According to r²SCAN, ScKGe₂O₆ (C2/c, No. 15) has an occupation n_3p per K atom of 6.0, a DOS-weighted average of E − E_VBM over occupied K 3p states of -10.54 eV, an occupation n_3d per Sc atom of 1.2, a DOS-weighted average of E − E_VBM over occupied Sc 3d states of -2.37 eV, an occupation n_4s per Ge atom of 0.5 and a DOS-weighted average of E − E_VBM over occupied Ge 4s states of -6.98 eV. According to r2SCAN+rVV10, BaPtSb (I41md) has an occupation n_5p per Ba atom of 6.0, an occupied Ba 5p band center relative to the Fermi level of -13.24 eV, an occupation n_5d per Pt atom of 9.3, an occupied Pt 5d band center relative to the Fermi level of -2.83 eV, an occupation n_5s per Sb atom of 1.7 and an occupied Sb 5s band center relative to the Fermi level of -9.40 eV. According to r²SCAN, Ba₃InGe (barium indium germanide) (C2/m, No. 12) has an occupation n_5p per Ba atom of 6.0, a DOS-weighted average of E − E_VBM over occupied Ba 5p states of -14.21 eV, an occupation n_5s per In atom of 1.6, a DOS-weighted average of E − E_VBM over occupied In 5s states of -4.82 eV, an occupation n_5p per In atom of 3.0 and a DOS-weighted average of E − E_VBM over occupied In 5p states of -0.80 eV. According to r²SCAN, Sr₁₀N₅BrCl₄ (R3̄m, No. 166) has an occupation n_2p per N atom of 4.9, a DOS-weighted average of E − E_VBM over occupied N 2p states of -0.32 eV, an occupation n_4p per Br atom of 5.7, a DOS-weighted average of E − E_VBM over occupied Br 4p states of -4.16 eV, an occupation n_3p per Cl atom of 5.8 and a DOS-weighted average of E − E_VBM over occupied Cl 3p states of -4.88 eV. According to r²SCAN, K₃LiCd₂H₈ (potassium lithium cadmium hydride) (P3̄m1, No. 164) has an occupation n_3p per K atom of 6.0, a DOS-weighted average of E − E_VBM over occupied K 3p states of -12.74 eV, an occupation n_4d per Cd atom of 10, a DOS-weighted average of E − E_VBM over occupied Cd 4d states of -6.95 eV, an occupation n_1s per H atom of 1.6 and a DOS-weighted average of E − E_VBM over occupied H 1s states of -1.35 eV. At the r²SCAN level, La₂Rh₄GaP₃ (lanthanum rhodium gallium phosphide) (P4̄m2, No. 115) shows an occupation n_5d per La atom of 2.2, an occupied La 5d band center relative to the Fermi level of -3.01 eV, an occupation n_4f per La atom of 0.2, an occupied La 4f band center relative to the Fermi level of -2.20 eV, an occupation n_4d per Rh atom of 8.3 and an occupied Rh 4d band center relative to the Fermi level of -3.12 eV. At the r²SCAN level, MgInAlO₄ (magnesium indium aluminum oxide) (P4₁22, No. 91) shows an occupation n_5s per In atom of 0.5, a DOS-weighted average of E − E_VBM over occupied In 5s states of -4.89 eV, an occupation n_5p per In atom of 0.7, a DOS-weighted average of E − E_VBM over occupied In 5p states of -3.26 eV, an occupation n_3p per Al atom of 0.7 and a DOS-weighted average of E − E_VBM over occupied Al 3p states of -3.12 eV. According to r²SCAN, the Ba-Ag-Sn compound BaAg₂Sn₂ (C2/m, No. 12) has an occupation n_5p per Ba atom of 6.0, an occupied Ba 5p band center relative to the Fermi level of -13.67 eV, an occupation n_4d per Ag atom of 9.8, an occupied Ag 4d band center relative to the Fermi level of -4.91 eV, an occupation n_5s per Sn atom of 1.6 and an occupied Sn 5s band center relative to the Fermi level of -7.30 eV. At the r2SCAN+rVV10 level, PtY₄Te₂Se (P2/m, No. 10) shows an occupation n_4d per Y atom of 2.1, an occupied Y 4d band center relative to the Fermi level of -3.00 eV, an occupation n_5d per Pt atom of 8.9, an occupied Pt 5d band center relative to the Fermi level of -3.74 eV, an occupation n_5s per Te atom of 1.7 and an occupied Te 5s band center relative to the Fermi level of -12.31 eV. According to r²SCAN, Ru₅Ti₂SiB₂ (P4/mbm, No. 127) has an occupation n_2p per B atom of 2.4 and an occupied B 2p band center relative to the Fermi level of -4.32 eV. According to r²SCAN, the Sc-Pd-Ga-Al compound Sc₂Pd₂Ga₃Al (Cm, No. 8) has an occupation n_3d per Sc atom of 1.8, an occupied Sc 3d band center relative to the Fermi level of -1.90 eV, an occupation n_4d per Pd atom of 9.2, an occupied Pd 4d band center relative to the Fermi level of -3.85 eV, an occupation n_4s per Ga atom of 1.1 and an occupied Ga 4s band center relative to the Fermi level of -6.85 eV. According to r²SCAN, the Lu-Co-Al compound Lu₂CoAl₃ (P6₃/mmc, No. 194) has an occupation n_3p per Al atom of 2.4 and an occupied Al 3p band center relative to the Fermi level of -3.14 eV. At the r2SCAN+rVV10 level, KCs₂Sb₂Cl₉ (P3̄m1, No. 164) shows an occupation n_5p per Cs atom of 6.0, a DOS-weighted average of E − E_VBM over occupied Cs 5p states of -7.71 eV, an occupation n_3p per K atom of 6.0, a DOS-weighted average of E − E_VBM over occupied K 3p states of -13.87 eV, an occupation n_5s per Sb atom of 1.9 and a DOS-weighted average of E − E_VBM over occupied Sb 5s states of -7.73 eV. According to r²SCAN, CuBaP₂O₇ (P1̄, No. 2) has an occupation n_2p per O atom of 5.1 and a DOS-weighted average of E − E_VBM over occupied O 2p states of -3.35 eV. According to r²SCAN, La2Ag3AuZn4 (P-4m2) has an occupation n_5d per La atom of 2.5, an occupied La 5d band center relative to the Fermi level of -2.08 eV, an occupation n_4f per La atom of 0.2, an occupied La 4f band center relative to the Fermi level of -1.59 eV, an occupation n_4d per Ag atom of 9.8 and an occupied Ag 4d band center relative to the Fermi level of -5.26 eV. According to r²SCAN, Ag3(SeO4)F (P-43m) has an occupation n_2p per F atom of 5.7 and a DOS-weighted average of E − E_VBM over occupied F 2p states of -3.01 eV. According to r²SCAN, VRuAs (vanadium ruthenium arsenide) (P6̄2m, No. 189) has an occupation n_3d per V atom of 3.9, an occupied V 3d band center relative to the Fermi level of -1.71 eV, an occupation n_4d per Ru atom of 7.3, an occupied Ru 4d band center relative to the Fermi level of -2.77 eV, an occupation n_4s per As atom of 1.5 and an occupied As 4s band center relative to the Fermi level of -12.60 eV. According to r²SCAN, WMgLaNaO₆ (C2/m, No. 12) has an occupation n_5d per La atom of 1.1, a DOS-weighted average of E − E_VBM over occupied La 5d states of -2.45 eV, an occupation n_4f per La atom of 0.2, a DOS-weighted average of E − E_VBM over occupied La 4f states of -1.41 eV, an occupation n_5d per W atom of 3.0 and a DOS-weighted average of E − E_VBM over occupied W 5d states of -4.21 eV. According to r²SCAN, the Ba-In compound Ba₅In₉ (Cmcm, No. 63) has an occupation n_5p per Ba atom of 5.9, an occupied Ba 5p band center relative to the Fermi level of -14.10 eV, an occupation n_5s per In atom of 1.3, an occupied In 5s band center relative to the Fermi level of -5.44 eV, an occupation n_5p per In atom of 2.5 and an occupied In 5p band center relative to the Fermi level of -2.03 eV. According to r²SCAN, Ir₂Si (iridium silicide) (Pnma, No. 62) has an occupation n_5d per Ir atom of 8.0, an occupied Ir 5d band center relative to the Fermi level of -3.77 eV, an occupation n_3p per Si atom of 2.7 and an occupied Si 3p band center relative to the Fermi level of -5.72 eV. According to r2SCAN+rVV10, C₈H₂₄Cl₆N₂Re (Fm3̄m, No. 225) has an occupation n_2p per C atom of 3.1, a DOS-weighted average of E − E_VBM over occupied C 2p states of -5.66 eV, an occupation n_3p per Cl atom of 5.5 and a DOS-weighted average of E − E_VBM over occupied Cl 3p states of -2.51 eV. At the r²SCAN level, orthorhombic Ni₄B₃ shows an occupation n_3d per Ni atom of 8.7, an occupied Ni 3d band center relative to the Fermi level of -2.83 eV, an occupation n_2p per B atom of 2.7 and an occupied B 2p band center relative to the Fermi level of -5.65 eV. At the r²SCAN level, SrCdGe (strontium cadmium germanide) (Pnma, No. 62) shows an occupation n_4d per Cd atom of 10, an occupied Cd 4d band center relative to the Fermi level of -9.52 eV, an occupation n_4s per Ge atom of 1.7, an occupied Ge 4s band center relative to the Fermi level of -8.48 eV, an occupation n_4p per Ge atom of 4.2 and an occupied Ge 4p band center relative to the Fermi level of -2.25 eV. According to r²SCAN, BaCuAl2 (R-3m) has an occupation n_5p per Ba atom of 6.0, an occupied Ba 5p band center relative to the Fermi level of -13.96 eV, an occupation n_3d per Cu atom of 9.7, an occupied Cu 3d band center relative to the Fermi level of -3.58 eV, an occupation n_3p per Al atom of 2.7 and an occupied Al 3p band center relative to the Fermi level of -2.66 eV. At the r2SCAN+rVV10 level, C₁₂H₁₂Cl₂N₂O₄S (P1̄, No. 2) shows an occupation n_2p per C atom of 2.7, a DOS-weighted average of E − E_VBM over occupied C 2p states of -4.81 eV, an occupation n_1s per H atom of 0.6, a DOS-weighted average of E − E_VBM over occupied H 1s states of -6.51 eV, an occupation n_2p per O atom of 4.9 and a DOS-weighted average of E − E_VBM over occupied O 2p states of -2.56 eV. According to r²SCAN, Mg4PtGa3 (Pmm2) has an occupation n_5d per Pt atom of 9.3, an occupied Pt 5d band center relative to the Fermi level of -3.46 eV, an occupation n_4s per Ga atom of 1.4, an occupied Ga 4s band center relative to the Fermi level of -6.46 eV, an occupation n_4p per Ga atom of 2.9 and an occupied Ga 4p band center relative to the Fermi level of -3.09 eV. According to r²SCAN, the In-Ga-Bi compound In₃Ga₃Bi (R3̄, No. 148) has an occupation n_5s per In atom of 1.3, an occupied In 5s band center relative to the Fermi level of -4.52 eV, an occupation n_5p per In atom of 1.6, an occupied In 5p band center relative to the Fermi level of -3.77 eV, an occupation n_4s per Ga atom of 1.3 and an occupied Ga 4s band center relative to the Fermi level of -5.43 eV. According to r2SCAN+U, orthorhombic CuBa₂Tl₂O₆ (Cmce, No. 64) has an occupation n_3d per Cu atom of 9.2, a DOS-weighted average of E − E_VBM over occupied Cu 3d states of -3.96 eV, an occupation n_2p per O atom of 5.0 and a DOS-weighted average of E − E_VBM over occupied O 2p states of -3.15 eV. At the r²SCAN level, the Ca-Y-Pd-In compound CaYPd₂In₄ (Amm2, No. 38) shows an occupation n_4d per Y atom of 2.0, an occupied Y 4d band center relative to the Fermi level of -2.32 eV, an occupation n_4d per Pd atom of 9.3, an occupied Pd 4d band center relative to the Fermi level of -3.33 eV, an occupation n_5s per In atom of 1.1 and an occupied In 5s band center relative to the Fermi level of -5.89 eV. According to r²SCAN, Ti₃Te (titanium telluride) (P2₁/m, No. 11) has an occupation n_3d per Ti atom of 3.0, an occupied Ti 3d band center relative to the Fermi level of -1.32 eV, an occupation n_5s per Te atom of 1.7, an occupied Te 5s band center relative to the Fermi level of -13.05 eV, an occupation n_5p per Te atom of 4.4 and an occupied Te 5p band center relative to the Fermi level of -4.94 eV. According to r²SCAN, the Ho-Co-Sn compound Ho₇Co₆Sn₂₃ (P3̄m1, No. 164) has an occupation n_5p per Sn atom of 2.6 and an occupied Sn 5p band center relative to the Fermi level of -3.28 eV. According to r2SCAN+rVV10, Sr8PdZn2 (C2/m) has an occupation n_4d per Pd atom of 9.7, an occupied Pd 4d band center relative to the Fermi level of -3.16 eV, an occupation n_3d per Zn atom of 10 and an occupied Zn 3d band center relative to the Fermi level of -7.41 eV.